Calculated properties

1. Pt₃Se₂Te₄ in Cm, no. 8: optB88-vdW (remark: doubtful: it includes the strain energy of another functional's geometry) formation enthalpy -0.25 eV per atom
2. Ag₂Co₃Fe₃Ga₂ in P4mm, no. 99, at the lattice parameters of Fe₃Rh₂Co₃Ga₂: DFT-PBE average DOS within approximately ±0.2 eV of the Fermi level 0.680 states/eV per atom, near-E_F spin polarization -49.34 %, highest spin moment of any atom 2.710 μB